Simulation summary

HSE06 on r²SCAN geometries gives an O atom (bonded to 2 In, 1 Ga and 1 Zn; 3.70 Å from the defect) at an O vacancy (charge 0; the missing O was bonded to 2 In and 1 Ga; nearest metals In at 2.4 Å, In at 2.5 Å, Ga at 3.1 Å, Ga at 3.4 Å and In at 3.5 Å) in low-density a-InGaZnO4 (ρ = 5.24 g/cm³) (remark: such values missed their lab check; a learned potential made the glass) a NQCC C_Q for ¹⁷O of -4.57 MHz.

DD-PBE0 on HSE06 geometries gives substitutional Co on the In site in bixbyite In2O3 (Ia-3) (charge +1, spin 1/2, on the In site with 6 O at a mean 2.18 Å, about S6 symmetry, nucleus: Co with 6 O at 1.94 Å, part of the defect and with the most spin) (remark: not checked against measurements) a ⁵⁹Co nuclear quadrupole coupling constant of 125 MHz.